DFT results

tetragonal SrTiO₃, Tc_Ti defect, net spin 1 μB at charge +2 and 2 μB at charge +1; r2SCAN (remark: the carrier changes its orbital on the way; depends on the cell's size; may include a distortion of the host itself; such barriers missed their lab check, and real ones can be far lower); Marcus-theory energy barrier to electron capture, initial charge +2 0.08 eV; activation barrier for capture of a hole at charge +1, Marcus model 0.02 eV
wurtzite AlN in P63mc, Be on Al's site next to a vacancy of N, charge +1, spin 1/2, about Cs symmetry, nucleus: Al with 4 N at 1.88 to 1.91 Å, 3.11 Å from the atom with the most spin; HSE06 (remark: the isotropic part lacks core polarization); ²⁷Al principal hyperfine constant A_ii (smallest in magnitude) 6.26 MHz; intermediate-magnitude principal component of A(²⁷Al) 6.28 MHz; largest-magnitude principal value of the ²⁷Al hyperfine tensor 7.36 MHz
breaking of the Al-Sb bond in a cluster model of AlSb, Al(OH)₂(H₂O)-SbH₂, on reaction with H₃PO₄ in the aqueous phase, 3 further explicit waters, etchant at 1 mol/L, a path on which the metal first binds the new group; PBE0-D3(BJ)/SMD//B3LYP-D4 (remark: this method missed its lab check; includes the metal's uptake of water; the metal may hold too few waters); G_rel of the product complex (25 °C, reference: infinitely separated reactants) -93.2 kJ mol⁻¹
amorphous indium gallium zinc oxide with an atomic ratio of In:Ga:Zn = 10:1:1, O atom (bonded to 3 In and 1 Zn; 2.67 Å from the defect) at an O vacancy (charge 0; the missing O was bonded to 2 In, 1 Ga and 1 Zn; nearest metals In at 1.4 Å, Ga at 1.7 Å, In at 2.5 Å, Zn at 2.6 Å and In at 3.5 Å); r2SCAN (remark: not checked against measurements; a learned potential made the glass; with the core hole its sign may differ); initial-state O 1s core-level binding energy shift relative to the O average in the defect-free film 0.03 eV; initial-state ΔBE(O 1s) vs. the same atom without the defect 0.28 eV
reaction Ru(PhEt)(chd)* → Ru(PhEt)* + chd* on Ru(0001) precovered with 7.5 O per nm², 1.59 nm² cell, PhEt: ethylbenzene, chd: 1,3-cyclohexadiene; harmonic transition-state theory on optB88-vdW//rev-vdW-DF2 (remark: the same calculation in rev-vdW-DF2 missed its lab check on clean surfaces' barriers; the path may rise further; any barrier to entering the layer is left out; only an estimate, as no saddle converged; may be too fast, as any rise to the separated fragments isn't counted); log10 of the reactive uptake coefficient at 300 °C, excluding site blocking by the layer -2.7
cubic Y₂O₃, Ca_Y defect, charge 0, spin 1/2, on the Y site with 6 O at a mean 2.28 Å, about C1 symmetry, nucleus: Y with 6 O at 2.22 to 2.31 Å, 2.3 Å from the atom with the most spin; HSE06 (remark: a lower, rearranged state exists); site spin magnetisation (Voronoi-cell integration) -0.011 electrons; s-projected spin magnetization within the atom's PAW sphere -0.002 electrons; p-projected spin magnetization within the atom's PAW sphere -0.006 electrons; N_d↑ − N_d↓ in the atom's PAW sphere -0.013 electrons; atomic f spin population ρ_f (PAW sphere) 0.001 electrons
Ir_2/Si(100)-p(2×2), clean, asymmetric dimers, lowest form found, including any reaction with the surface; rev-vdW-DF2 (remark: the same calculation in r2SCAN+rVV10 missed its lab check; may include a change of the surface itself; an atom lies within the surface; it reacts with the surface, and a lower structure may well be missing); energy gain per atom on clustering of isolated adatoms (positive if clustering is favourable) 0.02 eV; formation energy per atom with respect to bulk metal 0.25 eV
a 5-layer stack of MoSe2 in AbA CaC AbA BcB CaC stacking, sites lettered from the bottom, anions in capitals; rev-vdW-DF2 (remark: not checked against measurements); a (fixed at the monolayer value) 3.294 Å; potential step (top vacuum minus bottom vacuum) -109.4 mV; out-of-plane 2D polarization (positive upward) -0.969 pC/m
the gas-phase silylation Al(CH3)2Cl + Si2Cl6 → Al(SiCl3)(CH3)2 + SiCl4; transition-state theory with Eckart tunneling on ωB97M-V//ωB97X-D3(BJ) (remark: not checked against measurements); log10 of the bimolecular rate constant in cm³/(molecule·s) at 100 °C (high-pressure limit) -35.3; log10 of the bimolecular rate constant in cm³/(molecule·s) at 200 °C (high-pressure limit) -31.1; log10 of the bimolecular rate constant in cm³/(molecule·s) at 300 °C (high-pressure limit) -28.3; log10 of the bimolecular rate constant in cm³/(molecule·s) at 400 °C (high-pressure limit) -26.3
OsAl in Pm-3m, Ag migration by the vacancy mechanism, on Al's site, paired with a vacancy of Al; PBEsol on r²SCAN geometries (remark: not checked against measurements; an upper bound; activation energies built on it missed their lab check); migration barrier in all three dimensions 3.22 eV; highest saddle-point energy for solute jumps, relative to the most stable solute–vacancy pair 0.93 eV
glassy Ga₂O₃, Ga atom (with a share of the trapped electrons; neighbours O at 1.90, 1.93 and 1.97 Å; nearest metal Ga at 2.50 Å; 1.87 Å from the defect) at an O vacancy holding one H (charge -1; as H on metal; the missing O was bonded to 3 Ga; nearest metals Ga at 1.7 Å, Ga at 1.9 Å, Ga at 2.1 Å, Ga at 3.1 Å and Ga at 3.3 Å); LAK on r²SCAN geometries (remark: such values missed their lab check; a learned potential made the glass; metals trap two of the electrons; includes a lasting rearrangement of the glass); NQCC C_Q for Ga-71 -28.2 MHz; EFG tensor asymmetry 0.43
Al₃Hf in I4/mmm, tetragonal, free-standing 0.56 nm diameter [110] nanowire, D022 structure, 8 atoms per repeat, as Al6Hf2, 300 K, current along the wire; PBEsol on rescaled r²SCAN geometries (remark: not checked against measurements; partly reconstructed from the ideal cut; functionals differ widely on its moments; another spin state competes); ballistic Landauer conductance 3.05 G₀; ballistic conductance per unit cross-sectional area 0.967 ×10¹⁵ S/m²; ballistic conductance per unit area relative to bulk 2.09; conductivity relative to bulk at the same constant relaxation time 1.85
hydroxylated hexagonal La₂O₃(0001) surface with 10.0 OH/nm², band of the symmetric Hf-O stretch of O bonded to Hf and three La (mixed with the La-O stretch of O bonded to Hf and three La; one mode per cell) at the reacting site after the step O-H* + O-HfCl3* → (O)2HfCl2* + HCl (earlier: HfCl4 binds at O-H and loses Cl as HCl), 1.2 nm² cell; r²SCAN+rVV10 (remark: one of several forms of this termination; the product may have lower forms); average length of the bonds undergoing the stretching vibration 2.001 Å; longitudinal Cartesian force constant between the bonded atoms 11.3 eV/Å²; contrib. of named motion to band 46 %
Si on Ga's site near the interface of amorphous Al2O3 on β-Ga2O3(-201), 2.3 Å into the β-Ga2O3 from interface 1; HSE06 (remark: one site in one model; shallow levels aren't counted); stable charge across the gap of β-Ga2O3 1 e
Ti(NH₂)Br₃ + NH₃ → Ti(NH₂)₂Br₂ + HBr (gas-phase protonolysis); ωB97X-D3(BJ); ΔS_r(T = 298 K, P = 1 bar) -12.9 J/(mol K); zero-point energy correction to the reaction enthalpy -10.0 kJ mol⁻¹
surface step BH₂OC(CH₃)(CHC(CH₃)(O))* → BHOC(CH₃)(CHC(CH₃)(O))* + H* on the Ir(211) surface; harmonic transition-state theory on RPBE//rev-vdW-DF2 (remark: a bond is so stretched that an adsorbate may be little more than its pieces; a lower, chelated state may have been missed; the path may not begin at the reactant's pose; no saddle, as the path falls straight to the products); log10(k_1/s⁻¹), forward step, T = 200 °C 10.3; log10(k_1/s⁻¹), forward step, T = 300 °C 10.8; log10(k_1/s⁻¹), forward step, T = 400 °C 11.1
gas-phase dissociative ionization e⁻ + Sn(dmae)2 → Sn(dmae) + dmae⁺ (rearranged) + 2 e⁻, dmae: 2-dimethylaminoethoxo; r²SCAN-D4//ωB97X-D3(BJ) (remark: not checked against measurements); thermochemical threshold at 0 K 8.74 eV
interstitial O near the interface of Hf0.5Zr0.5O2/SiO2 on Si(001), 0.6 Å into the Si from interface 1, the upper (001) face of Si against SiO2, bonded to 2 Si at charge 0, bonded to 2 Si at charge -2; HSE06 (remark: one site in one model; one charge is only metastable; its rebonding leaves an atom further out short of a bond; the defect moves or rebonds away from this site; not converged with the cell's size; its depth differs with its charge; this method missed its lab check; includes rebonding); 1D configuration coordinate offset ΔQ, charge states 0/-2 29.6 amu^½ Å
ordered Mg₀.₁₂₅Zn₀.₈₇₅Se in F4̄3m, cubic, Co_Mg defect, an ordered alloy; r²SCAN with HSE06 band edges (remark: this method missed its lab check); lowest value of q among the stable charge states -1 e
hydroxylated (101) face of α-cristobalite SiO₂ with 4.9 OH nm⁻² present as single silanols, band of the O-H stretch of hydrogen-bonded OH bonded to Ru and Si (one mode per cell) at the reacting site after the step O-Ru(C5H5)(CO)2* + H2O → O-Ru(OH)(CO)2* + CpH (earlier: RuCpEt(CO)2 binds at O-H and loses Et as C2H6), 1.6 nm² cell; r²SCAN+rVV10 (remark: not checked against measurements; the product may have lower forms); infrared band strength per cell for out-of-plane polarisation 53 km/mol
amorphous gallium zinc oxide with an atomic Ga:Zn ratio of 2:1, Ga atom (bonded to 4 O at 1.82 to 1.91 Å), defect-free, quenched sample 3; r2SCAN (remark: such values missed their lab check; a learned potential made the glass); NQCC C_Q for Ga-71 23.9 MHz; EFG tensor asymmetry 0.71
c-BAs, Bi_B defect, net spin 0 μB at charge +2 and 1 μB at charge +1; HSE06; E(+/2+) - E_VBM 0.63 eV; E_CBM - E(+/2+) 1.19 eV
cubic diamond (C), S_C–S_C pair, charge +1, C2h symmetry, atom: the other of the defect's two S, with 3 C and 1 S as neighbours; r2SCAN; Einstein frequency along the stiffest axis (all other atoms fixed) 864 cm⁻¹; Einstein-oscillator wavenumber ν̃_E for one atom vibrating along its second-stiffest axis in an otherwise rigid lattice 541 cm⁻¹; lowest principal Einstein frequency of the atom with the rest of the lattice held fixed 529 cm⁻¹
gas-phase ligand exchange InCl3 + Si(CH3)3(N(CH3)2) → In(N(CH3)2)Cl2 + SiCl(CH3)3; transition-state theory with Eckart tunneling on ωB97M-V//ωB97X-D3(BJ) (remark: not checked against measurements; the pair may be trapped as a complex); base-10 logarithm of the high-pressure-limit probability of reaction per collision at 100 °C -10.9; base-10 logarithm of the high-pressure-limit probability of reaction per collision at 200 °C -10.2; base-10 logarithm of the high-pressure-limit probability of reaction per collision at 300 °C -9.6; base-10 logarithm of the high-pressure-limit probability of reaction per collision at 400 °C -9.2